At the r²SCAN+U level, Ba3NiNb2O9 (P-3m1) (at 300 K) shows an upper cut-off frequency enclosing 50% of the integrated spectral thermal conductivity κ(ω) for 100 nm grains of 89 cm⁻¹ and an upper cut-off frequency enclosing 90% of the integrated spectral thermal conductivity κ(ω) for 100 nm grains of 314 cm⁻¹. According to r²SCAN+U, Sr₂Cr₃O₈ (P1̄, no. 2) (temp. 300 K) has an upper cut-off frequency enclosing 50% of the integrated spectral thermal conductivity κ(ω) for 100 nm grains of 82 cm⁻¹ and an upper cut-off frequency enclosing 90% of the integrated spectral thermal conductivity κ(ω) for 100 nm grains of 240 cm⁻¹. At the r2SCAN meta-GGA level, GaAlAsP (R3m) (at 300 K) shows an upper cut-off frequency enclosing 50% of the integrated spectral thermal conductivity κ(ω) for 100 nm grains of 95 cm⁻¹ and an upper cut-off frequency enclosing 90% of the integrated spectral thermal conductivity κ(ω) for 100 nm grains of 166 cm⁻¹. At the r2SCAN meta-GGA level, NaYSiS4 (P21) (at 300 K) shows an upper cut-off frequency enclosing 50% of the integrated spectral thermal conductivity κ(ω) for 100 nm grains of 42 cm⁻¹ and an upper cut-off frequency enclosing 90% of the integrated spectral thermal conductivity κ(ω) for 100 nm grains of 277 cm⁻¹. At the r2SCAN meta-GGA level, Na₄Al₃Ge₃O₁₂Br sodalite (temp. 300 K) shows an upper cut-off frequency enclosing 50% of the integrated spectral thermal conductivity κ(ω) for 100 nm grains of 52 cm⁻¹ and an upper cut-off frequency enclosing 90% of the integrated spectral thermal conductivity κ(ω) for 100 nm grains of 154 cm⁻¹. At the r2SCAN meta-GGA level, NiAlS2 (I212121) (at 300 K) shows an upper cut-off frequency enclosing 50% of the integrated spectral thermal conductivity κ(ω) for 100 nm grains of 61 cm⁻¹ and an upper cut-off frequency enclosing 90% of the integrated spectral thermal conductivity κ(ω) for 100 nm grains of 145 cm⁻¹. At the r2SCAN meta-GGA level, Y₆NiSi₂S₁₄ (P3, no. 143) (temp. 600 K) shows an upper cut-off frequency enclosing 50% of the integrated spectral thermal conductivity κ(ω) for 100 nm grains of 47 cm⁻¹ and an upper cut-off frequency enclosing 90% of the integrated spectral thermal conductivity κ(ω) for 100 nm grains of 110 cm⁻¹. At the r2SCAN meta-GGA level, hexaindium heptasulfide (P2₁/m, no. 11) (temp. 300 K) shows an upper cut-off frequency enclosing 50% of the integrated spectral thermal conductivity κ(ω) for 100 nm grains of 46 cm⁻¹ and an upper cut-off frequency enclosing 90% of the integrated spectral thermal conductivity κ(ω) for 100 nm grains of 191 cm⁻¹. At the r2SCAN meta-GGA level, Y₄Ga₂O₉ (P2₁/c, no. 14) (temp. 300 K) shows an upper cut-off frequency enclosing 50% of the integrated spectral thermal conductivity κ(ω) for 100 nm grains of 56 cm⁻¹ and an upper cut-off frequency enclosing 90% of the integrated spectral thermal conductivity κ(ω) for 100 nm grains of 164 cm⁻¹. According to r2SCAN meta-GGA, Y₃O₂(SeO₃)₂Cl (Pnma, no. 62) (temp. 300 K) has an upper cut-off frequency enclosing 50% of the integrated spectral thermal conductivity κ(ω) for 100 nm grains of 56 cm⁻¹ and an upper cut-off frequency enclosing 90% of the integrated spectral thermal conductivity κ(ω) for 100 nm grains of 239 cm⁻¹. At the r²SCAN+rVV10 level, americium oxybromide (P4/nmm, no. 129) (temp. 300 K) shows an upper cut-off frequency enclosing 50% of the integrated spectral thermal conductivity κ(ω) for 100 nm grains of 65 cm⁻¹ and an upper cut-off frequency enclosing 90% of the integrated spectral thermal conductivity κ(ω) for 100 nm grains of 350 cm⁻¹. At the r2SCAN meta-GGA level, SrZn(SO4)2 (R-3) (at 300 K) shows an upper cut-off frequency enclosing 50% of the integrated spectral thermal conductivity κ(ω) for 100 nm grains of 74 cm⁻¹ and an upper cut-off frequency enclosing 90% of the integrated spectral thermal conductivity κ(ω) for 100 nm grains of 189 cm⁻¹. At the r2SCAN meta-GGA level, half-Heusler YAuSn (temp. 600 K) shows an upper cut-off frequency enclosing 50% of the integrated spectral thermal conductivity κ(ω) for 100 nm grains of 51 cm⁻¹ and an upper cut-off frequency enclosing 90% of the integrated spectral thermal conductivity κ(ω) for 100 nm grains of 122 cm⁻¹. According to r²SCAN+rVV10, BaCdSbF (P4/nmm, no. 129) (temp. 300 K) has an upper cut-off frequency enclosing 50% of the integrated spectral thermal conductivity κ(ω) for 100 nm grains of 44 cm⁻¹ and an upper cut-off frequency enclosing 90% of the integrated spectral thermal conductivity κ(ω) for 100 nm grains of 110 cm⁻¹. At the r2SCAN meta-GGA level, MgTi₂O₂(PO₄)₂ (P2₁/c, no. 14) (temp. 300 K) shows an upper cut-off frequency enclosing 50% of the integrated spectral thermal conductivity κ(ω) for 100 nm grains of 97 cm⁻¹ and an upper cut-off frequency enclosing 90% of the integrated spectral thermal conductivity κ(ω) for 100 nm grains of 297 cm⁻¹. At the r2SCAN meta-GGA level, Nd₂HgO₄ (C2/m, no. 12) (temp. 300 K) shows an upper cut-off frequency enclosing 50% of the integrated spectral thermal conductivity κ(ω) for 100 nm grains of 58 cm⁻¹ and an upper cut-off frequency enclosing 90% of the integrated spectral thermal conductivity κ(ω) for 100 nm grains of 156 cm⁻¹.